DFT results

Within PET-OMat-S (machine-learned potential), ZnSnAsSb [R3m] (remark: without LO-TO splitting) is found to have an ω_max(Γ) of 215 1/cm.
hexagonal tungsten carbide [P-6m2] (+2.4% strain along the [0001] axis, no transverse cell relaxation) was studied in rev-vdW-DF2, where its DOS within ~0.2 eV of EF equals 0.129 states/eV per atom, its strain energy equals 17.29 meV per atom and its uniaxial stress (+ tensile, − compressive) equals 21.70 GPa.
Within PBEsol, KBC [P63/mmc] is found to have an elastic modulus C44 of 49.86 GPa, a median of the energy distribution of optical transitions of 2.036 eV, a Hill-averaged Poisson ratio of 0.182, a polycrystalline longitudinal elastic wave velocity vl of 9.284 km s⁻¹, a polycrystalline shear wave velocity of 5.787 km s⁻¹ and a θD^el of 844.3 K.
La2CuSi [Amm2] was studied in PBEsol+D3(BJ), where its formation energy from the elements equals -0.46 eV/atom.
Within PBEsol, Sr3STe2 [I4/mmm] is found to have a bulk elastic modulus of 39 GPa.
ZrAgGa2 [P4/mmm] was studied in LDA (remark: doubtful: it includes the strain energy of another functional's geometry), where its formation energy from the elements equals -0.45 eV/atom.
As measured, unstrained BiVO4 (dreyerite, I41/amd) has a density of 6.25 g/cm³ (X-ray). As measured, unstrained BiVO4 (dreyerite, zircon type, I41/amd) has a = 7.303 Å (single crystal, X-ray diffraction). Within HSE06, tetragonal zircon bismuth vanadate [I41/amd] (+1.5% biaxial strain parallel to (001)) is found to have a lattice parameter a of 7.421 Å, a lattice parameter c of 6.354 Å, a density of 6.149 g/cc, a ⟨dNN⟩ of 1.827 Å, a min. V–1NN distance of 1.704 Å and a maximum distance from V to its first-shell neighbors of 1.704 Å.
Within r²SCAN+rVV10+SOC, Sr4As2ClBr [P2/m] is found to have a formation energy from the elements of -1.96 eV/atom.